Relaxed structures from a DFT study of the P vacancy at the In core of the 30° Shockley partial in InP (F-43m)

They can include metastable forms and reference structures, such as a clean host or a free molecule. Learned potentials proposed many of the starting structures, and made any amorphous part.

The defect in the perfect supercell (In288P287, charge -1), relaxed in r2SCAN:
575
Lattice="21.7031 -20.4618 0 21.7031 20.4618 0 0 0 16.707" pbc="T T T"
P 21.709 -17.901 0.002
In 24.117 -17.052 0.004
P 16.88 -14.487 0.003
P 24.115 -14.494 0.002
In 19.291 -13.636 0.002
In 26.525 -13.643 0.003
P 12.055 -11.084 0.002
P 19.291 -11.078 0.002
P 26.523 -11.086 0.002
In 14.466 -10.23 0.002
In 21.703 -10.227 0.001
In 28.937 -10.232 0.002
P 14.467 -7.672 0.002
P 21.704 -7.669 0
P 28.93 -7.677 0.006
In 9.64 -6.824 0.003
In 16.88 -6.819 0.001
P 9.644 -4.267 0.003
P 16.885 -4.261 0
In 4.813 -3.417 0.004
In 12.056 -3.413 0.002
P 4.822 -0.859 0.003
P 12.06 -0.856 0.002
P 19.297 -0.849 -0.001
P 41.006 -0.848 0.003
In 0.003 0 0.008
In 7.233 -0.008 0.003
In 14.471 -0.001 0
P 7.234 2.549 0.002
P 14.471 2.556 0.001
P 21.705 2.561 -0.001
P 36.172 2.567 0.006
In 9.646 3.402 0.003
In 16.88 3.418 0
In 38.583 3.413 0.002
P 9.645 5.956 0.001
P 16.875 5.974 0.002
P 24.113 5.968 0.002
In 12.057 6.815 0.007
In 19.285 6.832 0.004
In 26.526 6.816 0
In 33.761 6.818 0
P 12.056 9.362 0.002
P 19.279 9.387 0.009
P 26.521 9.374 0.005
In 21.69 10.237 0.008
In 28.934 10.223 0.002
In 14.46 10.254 0.004
P 21.687 12.793 0.01
P 28.932 12.782 0.004
In 24.099 13.639 0.007
In 16.837 13.67 0.013
P 24.104 16.197 0.004
In 19.265 17.049 0.005
P 35.008 -4.294 1.936
In 30.259 -3.444 1.966
In 32.626 -0.099 1.966
In 20.497 -17.053 2.088
P 20.497 -14.493 2.089
P 27.734 -14.497 2.089
In 15.672 -13.64 2.089
In 22.908 -13.641 2.089
P 15.672 -11.081 2.09
P 22.907 -11.082 2.089
P 30.146 -11.088 2.087
In 18.084 -10.228 2.09
In 25.32 -10.229 2.088
In 32.557 -10.219 2.08
P 10.847 -7.675 2.092
P 18.086 -7.669 2.089
P 25.319 -7.671 2.088
P 32.568 -7.67 2.057
In 13.259 -6.822 2.09
In 20.499 -6.816 2.088
In 27.733 -6.818 2.083
In 35.005 -6.838 2.086
P 6.023 -4.269 2.093
P 13.263 -4.264 2.091
P 20.507 -4.258 2.087
P 27.802 -4.262 2.054
In 8.435 -3.416 2.092
In 15.676 -3.41 2.089
In 22.923 -3.409 2.082
In 37.406 -3.443 2.087
P 1.211 -0.854 2.095
P 8.441 -0.859 2.091
P 15.678 -0.853 2.089
P 30.183 -0.88 2.053
P 37.378 -0.868 2.058
P 22.918 -0.85 2.084
In 3.619 -0.003 2.093
In 10.852 -0.005 2.091
In 18.09 0.004 2.087
In 25.335 -0.004 2.076
In 39.777 -0.006 2.08
P 32.577 2.49 2.055
P 3.621 2.555 2.092
P 10.854 2.551 2.091
P 18.087 2.562 2.09
P 25.326 2.556 2.084
P 39.791 2.557 2.088
In 6.031 3.408 2.09
In 13.265 3.406 2.092
In 20.498 3.416 2.088
In 27.742 3.4 2.078
In 34.963 3.408 2.084
P 13.264 5.96 2.094
P 20.492 5.974 2.093
P 27.733 5.961 2.087
P 34.964 5.969 2.089
In 8.443 6.819 2.087
In 15.673 6.825 2.095
In 22.905 6.823 2.091
In 30.147 6.808 2.085
P 15.665 9.377 2.096
P 22.9 9.381 2.097
P 30.14 9.369 2.091
In 18.07 10.244 2.098
In 25.312 10.229 2.094
In 32.55 10.228 2.09
P 18.068 12.799 2.095
P 25.31 12.787 2.096
In 20.478 13.649 2.1
In 27.722 13.635 2.093
P 20.494 16.206 2.097
In 22.902 17.048 2.098
In 33.791 -3.433 4.031
In 31.37 -6.832 4.143
P 31.375 -4.274 4.125
In 26.572 -3.417 4.138
P 33.779 -0.874 4.125
In 28.973 -0.025 4.138
In 36.188 -0.017 4.143
In 31.371 3.369 4.138
P 21.704 -17.904 4.178
In 24.115 -17.053 4.178
P 16.88 -14.494 4.176
P 24.115 -14.495 4.177
In 19.29 -13.641 4.177
In 26.527 -13.642 4.176
P 12.053 -11.085 4.178
P 19.29 -11.082 4.177
P 26.527 -11.085 4.175
In 14.465 -10.231 4.178
In 21.702 -10.229 4.177
In 28.941 -10.231 4.172
P 14.466 -7.672 4.178
P 21.704 -7.67 4.176
P 28.947 -7.675 4.167
In 9.637 -6.824 4.18
In 16.879 -6.818 4.177
In 24.117 -6.817 4.173
P 9.641 -4.266 4.182
P 16.885 -4.26 4.177
P 24.145 -4.259 4.162
P 38.592 -4.264 4.201
In 4.818 -3.416 4.184
In 12.054 -3.413 4.18
In 19.299 -3.405 4.175
P 4.825 -0.857 4.182
P 12.06 -0.856 4.179
P 26.55 -0.858 4.159
P 40.994 -0.851 4.174
P 19.297 -0.847 4.177
In 7.235 -0.004 4.18
In 14.471 -0.002 4.178
In 21.711 0.005 4.172
P 28.951 2.538 4.16
P 36.176 2.549 4.167
P 7.237 2.554 4.179
P 14.472 2.555 4.18
P 21.704 2.563 4.178
In 9.648 3.408 4.179
In 16.882 3.414 4.181
In 24.119 3.41 4.173
In 38.583 3.407 4.173
P 31.355 5.938 4.165
P 9.647 5.964 4.178
P 16.878 5.97 4.186
P 24.111 5.969 4.181
In 12.058 6.823 4.178
In 19.287 6.83 4.184
In 26.525 6.815 4.176
In 33.757 6.817 4.174
P 12.055 9.377 4.173
P 19.28 9.387 4.189
P 26.518 9.375 4.183
In 14.469 10.227 4.189
In 21.692 10.236 4.187
In 28.932 10.223 4.179
P 14.471 12.778 4.201
P 21.689 12.793 4.191
P 28.929 12.782 4.183
In 16.877 13.642 4.196
In 24.102 13.64 4.187
P 24.11 16.198 4.189
In 19.294 17.051 4.19
In 21.7 20.46 4.179
P 27.754 -4.267 6.244
P 34.968 -4.265 6.187
In 22.93 -3.409 6.25
In 30.173 -3.424 6.215
P 30.161 -0.865 6.242
In 25.341 -0.007 6.248
In 32.577 -0.023 6.215
P 32.566 2.539 6.244
In 27.746 3.395 6.249
In 20.497 -17.053 6.266
P 20.497 -14.493 6.266
P 27.732 -14.497 6.266
In 15.673 -13.642 6.263
In 22.909 -13.641 6.266
P 15.672 -11.083 6.265
P 22.909 -11.083 6.264
P 30.143 -11.087 6.263
In 18.084 -10.229 6.265
In 25.322 -10.231 6.262
P 10.847 -7.675 6.267
P 18.085 -7.67 6.265
P 25.325 -7.673 6.259
P 32.554 -7.678 6.252
In 13.259 -6.821 6.266
In 20.497 -6.817 6.262
In 27.742 -6.826 6.252
In 34.966 -6.824 6.278
P 6.02 -4.268 6.277
P 13.265 -4.263 6.267
P 20.512 -4.258 6.26
In 8.432 -3.415 6.271
In 15.678 -3.409 6.265
In 37.379 -3.411 6.279
P 1.204 -0.854 6.269
P 8.441 -0.858 6.268
P 15.68 -0.852 6.266
P 22.923 -0.851 6.257
P 37.38 -0.851 6.253
In 3.615 -0.004 6.268
In 10.853 -0.003 6.268
In 18.091 0.008 6.267
In 39.791 -0.003 6.263
P 3.618 2.555 6.267
P 10.854 2.554 6.267
P 18.086 2.566 6.273
P 25.33 2.552 6.257
P 39.79 2.558 6.263
In 6.029 3.408 6.267
In 13.264 3.411 6.267
In 20.498 3.42 6.268
In 34.974 3.403 6.252
P 13.263 5.967 6.267
P 20.49 5.979 6.277
P 27.735 5.956 6.261
P 34.966 5.964 6.26
In 8.441 6.819 6.265
In 15.673 6.826 6.277
In 22.904 6.826 6.271
In 30.149 6.801 6.253
P 15.668 9.381 6.286
P 22.895 9.384 6.28
P 30.142 9.363 6.263
In 10.855 10.228 6.263
In 18.078 10.239 6.284
In 25.31 10.229 6.273
In 32.549 10.229 6.265
P 18.074 12.795 6.295
P 25.305 12.788 6.28
In 20.486 13.644 6.285
In 27.719 13.635 6.273
P 20.491 16.202 6.287
In 22.901 17.049 6.28
P 21.703 -7.671 8.35
P 28.937 -7.678 8.346
In 24.116 -6.821 8.345
In 31.352 -6.833 8.339
P 24.128 -4.262 8.344
P 31.358 -4.272 8.326
In 19.303 -3.407 8.349
In 26.545 -3.415 8.331
In 33.769 -3.417 8.279
P 26.542 -0.857 8.342
P 33.772 -0.859 8.326
In 21.715 0.002 8.347
In 28.959 -0.014 8.334
In 36.184 0.001 8.34
P 28.947 2.545 8.343
P 36.175 2.56 8.346
In 24.123 3.408 8.347
In 31.36 3.395 8.332
P 31.353 5.955 8.347
In 33.761 6.82 8.346
P 21.703 -17.904 8.356
In 24.114 -17.054 8.356
P 16.879 -14.491 8.352
P 24.114 -14.495 8.354
In 19.291 -13.64 8.353
In 26.526 -13.644 8.354
P 12.055 -11.084 8.352
P 19.29 -11.081 8.353
P 26.524 -11.086 8.352
In 14.466 -10.23 8.353
In 21.702 -10.229 8.351
In 28.939 -10.236 8.351
P 14.468 -7.671 8.354
In 9.64 -6.825 8.356
In 16.88 -6.818 8.353
P 9.645 -4.267 8.357
P 16.888 -4.26 8.352
P 38.565 -4.254 8.387
In 4.805 -3.417 8.366
In 12.057 -3.412 8.355
P 4.822 -0.859 8.357
P 12.061 -0.855 8.355
P 40.993 -0.851 8.356
P 19.301 -0.849 8.352
In 7.233 -0.005 8.356
In 14.473 0.002 8.354
P 7.236 2.553 8.355
P 14.472 2.559 8.355
P 21.709 2.56 8.352
In 9.647 3.408 8.355
In 16.879 3.427 8.362
In 38.587 3.411 8.352
P 9.646 5.965 8.355
P 16.87 5.987 8.376
P 24.115 5.966 8.355
In 12.057 6.822 8.355
In 19.283 6.839 8.368
In 26.529 6.813 8.35
P 12.055 9.377 8.355
P 19.271 9.398 8.386
P 26.522 9.371 8.357
In 14.465 10.242 8.375
In 21.686 10.241 8.372
In 28.936 10.219 8.353
P 14.453 12.801 8.387
P 21.676 12.799 8.387
P 28.933 12.779 8.357
In 16.868 13.649 8.387
In 24.092 13.641 8.371
P 24.092 16.199 8.379
In 19.278 17.05 8.376
In 21.7 20.46 8.357
In 20.499 -17.05 10.446
P 20.496 -14.491 10.443
P 27.731 -14.5 10.442
In 15.675 -13.636 10.44
In 22.908 -13.642 10.442
P 15.673 -11.078 10.441
P 22.905 -11.083 10.44
P 30.137 -11.091 10.442
In 18.086 -10.226 10.441
In 25.317 -10.234 10.44
P 10.849 -7.676 10.444
P 18.087 -7.668 10.441
P 25.313 -7.675 10.435
P 32.545 -7.685 10.432
In 13.26 -6.821 10.443
In 20.5 -6.817 10.439
In 27.727 -6.833 10.432
P 6.025 -4.27 10.447
P 13.266 -4.263 10.443
P 20.509 -4.259 10.439
P 27.736 -4.272 10.431
P 34.996 -4.285 10.393
In 8.436 -3.415 10.445
In 15.679 -3.409 10.441
In 22.924 -3.409 10.436
In 30.145 -3.424 10.412
P 1.204 -0.857 10.445
P 8.441 -0.858 10.443
P 15.68 -0.852 10.442
P 22.92 -0.851 10.436
P 30.161 -0.865 10.432
P 37.383 -0.841 10.432
In 3.614 -0.007 10.445
In 10.853 -0.002 10.443
In 18.092 0.004 10.44
In 25.335 -0.005 10.433
In 32.568 0.003 10.412
In 39.796 0.007 10.448
P 3.617 2.552 10.443
P 10.855 2.554 10.442
P 18.089 2.562 10.444
P 25.328 2.554 10.437
P 32.565 2.557 10.432
P 39.79 2.566 10.444
In 6.028 3.405 10.443
In 13.267 3.413 10.443
In 20.501 3.416 10.441
In 27.743 3.4 10.434
In 34.976 3.42 10.432
P 13.264 5.968 10.443
P 20.495 5.973 10.449
P 27.735 5.96 10.44
P 34.965 5.977 10.436
In 8.44 6.815 10.445
In 22.908 6.822 10.444
In 30.148 6.807 10.439
P 30.143 9.367 10.443
In 10.847 10.22 10.447
In 25.315 10.227 10.446
In 32.552 10.227 10.442
In 27.724 13.633 10.446
In 34.965 -6.858 10.51
In 37.412 -3.398 10.511
In 15.662 6.864 10.465
P 15.637 9.428 10.497
P 22.902 9.379 10.452
In 18.053 10.267 10.474
P 18.028 12.827 10.512
P 25.311 12.785 10.452
In 20.451 13.657 10.475
P 20.436 16.215 10.498
In 22.862 17.046 10.467
In 33.609 -3.304 12.236
P 21.704 -17.905 12.533
In 24.114 -17.056 12.531
P 16.882 -14.481 12.529
P 24.112 -14.497 12.53
In 19.294 -13.633 12.531
In 26.523 -13.648 12.53
P 12.055 -11.084 12.531
P 19.292 -11.075 12.53
P 26.517 -11.09 12.528
In 14.467 -10.23 12.531
In 21.704 -10.226 12.53
In 28.93 -10.242 12.533
P 14.468 -7.672 12.531
P 21.704 -7.668 12.528
P 28.915 -7.684 12.522
In 31.344 -6.888 12.539
In 9.641 -6.825 12.533
In 16.88 -6.819 12.53
In 24.118 -6.819 12.528
P 9.645 -4.267 12.533
P 16.886 -4.261 12.53
P 24.131 -4.26 12.525
P 31.326 -4.307 12.536
In 4.812 -3.417 12.533
In 12.057 -3.412 12.531
In 19.299 -3.408 12.528
In 26.55 -3.413 12.532
P 4.822 -0.859 12.533
P 12.06 -0.855 12.531
P 26.541 -0.855 12.522
P 19.298 -0.85 12.528
P 33.794 -0.817 12.536
P 40.995 -0.847 12.535
In 7.233 -0.006 12.532
In 14.472 0 12.53
In 21.712 0.002 12.526
In 28.958 -0.013 12.529
In 36.234 0.027 12.54
P 28.946 2.547 12.524
P 7.235 2.551 12.531
P 14.471 2.557 12.531
P 21.707 2.56 12.529
P 36.173 2.583 12.522
In 9.647 3.406 12.531
In 16.881 3.419 12.53
In 24.121 3.409 12.526
In 31.361 3.391 12.533
In 38.59 3.423 12.534
P 9.647 5.961 12.532
P 16.877 5.976 12.535
P 24.115 5.967 12.532
P 31.354 5.953 12.528
In 12.06 6.821 12.531
In 19.287 6.833 12.536
In 26.528 6.815 12.529
In 33.761 6.818 12.53
P 12.051 9.372 12.534
P 19.279 9.389 12.544
P 26.523 9.373 12.534
In 21.691 10.237 12.539
In 28.935 10.222 12.532
P 21.686 12.793 12.545
P 28.934 12.782 12.534
In 24.098 13.638 12.539
P 24.103 16.195 12.538
In 21.701 20.456 12.532
In 14.426 10.342 12.593
In 16.777 13.713 12.595
In 19.171 17.052 12.594
P 38.423 -4.19 12.708
P 14.344 12.913 12.707
In 20.518 -17.023 14.621
P 20.508 -14.469 14.62
P 27.714 -14.516 14.62
In 15.675 -13.639 14.621
In 22.918 -13.629 14.62
P 15.673 -11.079 14.62
P 22.912 -11.073 14.619
P 30.105 -11.129 14.621
In 18.085 -10.227 14.62
In 25.324 -10.227 14.62
P 32.472 -7.774 14.621
P 10.849 -7.675 14.621
P 18.086 -7.669 14.619
P 25.321 -7.67 14.616
In 13.261 -6.821 14.62
In 20.499 -6.817 14.618
In 27.737 -6.824 14.624
P 6.023 -4.269 14.622
P 13.265 -4.264 14.62
P 20.506 -4.259 14.617
P 27.766 -4.266 14.612
In 8.435 -3.416 14.621
In 15.678 -3.41 14.618
In 22.922 -3.41 14.614
P 1.203 -0.857 14.623
P 8.441 -0.858 14.62
P 15.679 -0.852 14.618
P 22.918 -0.851 14.614
P 30.168 -0.869 14.606
P 37.444 -0.743 14.622
In 3.612 -0.01 14.622
In 10.852 -0.004 14.62
In 18.09 0.004 14.617
In 25.333 -0.004 14.613
In 39.834 0.055 14.624
P 3.611 2.547 14.621
P 32.571 2.528 14.613
P 10.853 2.552 14.62
P 18.087 2.562 14.618
P 25.326 2.555 14.615
P 39.816 2.609 14.622
In 6.021 3.393 14.62
In 13.264 3.41 14.62
In 20.499 3.416 14.618
In 27.741 3.402 14.614
In 34.973 3.41 14.625
P 13.262 5.964 14.621
P 20.494 5.973 14.623
P 27.734 5.961 14.617
P 34.966 5.97 14.618
In 8.421 6.789 14.621
In 15.667 6.837 14.62
In 22.906 6.823 14.621
In 30.147 6.809 14.617
P 15.662 9.39 14.626
P 22.901 9.38 14.627
P 30.142 9.37 14.62
In 10.815 10.169 14.623
In 25.313 10.228 14.623
In 32.552 10.228 14.62
In 18.068 10.256 14.63
P 18.055 12.807 14.633
P 25.311 12.786 14.626
In 20.465 13.646 14.631
In 27.723 13.635 14.623
P 20.479 16.202 14.627
In 22.888 17.047 14.622
In 30.195 -3.432 14.683
In 32.593 -0.04 14.684
In 34.71 -6.501 14.798
In 36.991 -3.278 14.8
In 34.321 -3.809 16.13
P 31.596 -4.251 16.63
P 33.833 -1.091 16.63
In 24.118 -6.819 16.705
In 31.335 -6.791 16.676
P 24.131 -4.261 16.702
P 38.57 -4.239 16.677
In 19.298 -3.407 16.705
In 26.552 -3.42 16.699
P 26.541 -0.858 16.697
In 21.711 0.002 16.703
In 28.96 -0.015 16.693
In 36.14 0.003 16.676
P 28.949 2.547 16.698
In 24.119 3.41 16.703
In 31.367 3.391 16.7
P 31.353 5.953 16.704
P 14.44 12.792 16.676
